Simulation summary

[r2SCAN+rVV10 with HSE06 band edges] cubic CdS(110)/tetragonal Bi₂OS₂(001) heterojunction: VBM of the film relative to the substrate = -0.460 eV, CBM of the film relative to the substrate = 0.711 eV
[r2SCAN+rVV10 with HSE06 band edges] cubic LaPd₃(110) contact on cubic C(110) (remark: this method failed a lab check: a barrier's change between two metals on one substrate): n-type barrier height = 3.96 eV, p-type barrier height = 1.35 eV
[r2SCAN+rVV10] antifluorite Li₂O(111) with a CaFe2O4-type SrIn₂O₄(001) overlayer, lattice match 2: work of separation = 0.828 J/m^2, shortest film–substrate distance = 1.81 Å, interface dipole Δ = 0.618 eV
[r2SCAN+rVV10] Pnnm RuP2(101) on P42/nmc ZrO2(001): work of separation = 1.28 J/m^2, shortest film–substrate distance = 1.69 Å, interface dipole Δ = 0.455 eV
[r2SCAN+rVV10 with HSE06 band edges] CsCl-type NdZn(110) contact on tetragonal Zr₃GeO₈(001), lattice match 2 (remark: this method failed a lab check: a barrier's change between two metals on one substrate; 4f levels left out): n-type barrier height = 0.714 eV, p-type barrier height = 5.00 eV
[r2SCAN+rVV10 with HSE06 band edges] tetragonal SrMoO₄(001)/cubic GaAs(100) heterojunction: VBM of the film relative to the substrate = -4.43 eV, CBM of the film relative to the substrate = -0.549 eV
[r2SCAN] Nb contact on AlGaAs₂(001): areal energy density of the interface = 0.368 J/m^2
[r2SCAN+rVV10] rhombohedral KDyS₂(101̄4) with an orthorhombic InOF(101) overlayer: work of separation = 0.788 J/m^2, shortest film–substrate distance = 2.22 Å, interface dipole Δ = 0.677 eV
[r2SCAN+rVV10] rhombohedral InSe(0001) with a fcc Cu(111) overlayer (remark: this method failed a lab check: work of separation): work of separation = 0.796 J/m^2
[HSE06+SOC] interface of Ge with AlPSb (Sb fraction 0.375) (substrate: Ge(110)) (remark: this method failed a lab check: barrier for electrons): CBM of the second layer relative to the first layer = -0.234 eV
[r2SCAN+rVV10] marcasite-type CuSe₂(101) with a tetragonal TiAlN₂(001) [rock salt (100)] overlayer: work of separation = 1.99 J/m^2, shortest film–substrate distance = 2.55 Å, contact potential difference = -3.59 eV
[r2SCAN with HSE06 band edges] TiZr on amorphous SiO2 (remark: a learned potential made the glass; doubtful): p-type barrier height = 5.52 eV
[r2SCAN+rVV10] hexagonal ZnS(101̄0) [4H polytype] with a fcc Al(100) overlayer, lattice match 4: shortest film–substrate distance = 2.31 Å, interface dipole Δ = -0.547 eV
[r2SCAN+rVV10] I41/amd Sn(100) on Pm-3m TiIr3(100): work of separation = 3.80 J/m^2, shortest film–substrate distance = 2.64 Å, contact potential difference = -1.08 eV
[r2SCAN+rVV10] Pm-3m BaZrO3(100) on R-3m Bi2Se3(0001): work of separation = 0.391 J/m^2, shortest film–substrate distance = 3.12 Å, interface dipole Δ = -0.121 eV
[r2SCAN+rVV10] pyrochlore Gd₂Ti₂O₇(100) with a cubic HfN(100) overlayer (remark: this method failed a lab check: work of separation): work of separation = 1.59 J/m^2
[r2SCAN+rVV10] Pm-3n V3Sn(110) on F-43m CdS(110): shortest film–substrate distance = 2.29 Å, interface dipole Δ = -1.24 eV
[r2SCAN+rVV10] C40 TaGe₂(101̄0) with a bcc Li(110) overlayer, lattice match 4: work of separation = 2.34 J/m^2, shortest film–substrate distance = 2.43 Å, contact potential difference = -1.40 eV
[r2SCAN+rVV10] rhombohedral RbLaSe₂(0001) with a tetragonal TeO₂(110) overlayer, lattice match 2: work of separation = 0.922 J/m^2, shortest film–substrate distance = 2.54 Å, interface dipole Δ = 2.35 eV
[r2SCAN] SnSc₃O (Pm3̄m): total magnetic moment per atom = 0.00 μ_B/atom
[r2SCAN+rVV10 with HSE06 band edges] P63/mmc InGaO3(0001) on Pnma LaGaO3(110): VBM of the film relative to the substrate = -1.72 eV, CBM of the film relative to the substrate = -3.92 eV
[r2SCAN+rVV10] rock-salt CdO(100) with a PbFCl-type CaHBr(001) overlayer: work of separation = 0.342 J/m^2, shortest film–substrate distance = 3.24 Å, interface dipole Δ = -0.284 eV
[r2SCAN+rVV10 with HSE06 band edges] R-3m LiCoO2(0001) on I4/mmm Ca4Bi2O(001): VBM of the film relative to the substrate = -4.11 eV, CBM of the film relative to the substrate = -0.780 eV
[HSE06+SOC] interface of InAlP (In fraction 0.5) with GaAs (substrate: GaAs(001)): CBM of the second layer relative to the first layer = -0.136 eV, VBM of the first layer relative to the second layer = -0.759 eV, calculated band gap of the first layer = 2.20 eV, calculated band gap of the second layer = 1.30 eV; vs experiment: the interface of GaAs with In0.5Al0.5P: conduction band offset 0.31 eV (In0.5Al0.5P's edge is the higher), valence band offset 0.62 eV (GaAs's edge is the higher)
[r2SCAN+rVV10] mullite-type Bi₂Al₄O₉(010) with a spinel Co₃O₄(110) overlayer, lattice match 2: work of separation = 0.981 J/m^2, shortest film–substrate distance = 1.97 Å, interface dipole Δ = 2.13 eV
[r2SCAN] Sr3Lu4O9 (R32), (01-12) surface (remark: perhaps lowered by a distortion): surface energy = 1.08 J/m^2
[r2SCAN with HSE06 band edges] Pd₂Si contact on Ge(111): n-type barrier height = 0.667 eV, p-type barrier height = -0.0140 eV
[r2SCAN+rVV10] cubic BP(110) with a hexagonal Mg(0001) overlayer (remark: this method failed a lab check: work of separation): work of separation = 1.80 J/m^2
[r2SCAN+rVV10] trigonal Ge₂As₂Te₅(0001) with a tetragonal ZrSiS(001) overlayer, lattice match 2: shortest film–substrate distance = 3.53 Å, interface dipole Δ = 0.253 eV
[HSE06 with r2SCAN's spin-orbit shift] GaSe on ZrNBr: calculated band gap of the bottom layer = 2.58 eV, calculated band gap of the top layer = 2.98 eV
[r2SCAN+rVV10 with HSE06 band edges] Fm-3m Al(110) on Fd-3m Lu2Ti2O7(110) (remark: this method failed a lab check: a barrier's change between two metals on one substrate): n-type barrier height = 0.496 eV, p-type barrier height = 3.78 eV
[r2SCAN+rVV10 with HSE06 band edges] fluorite CaF₂(110)/tetragonal HgCdTe₂(100) [zincblende (110)] heterojunction, lattice match 3: VBM of the film relative to the substrate = -5.28 eV, CBM of the film relative to the substrate = 3.78 eV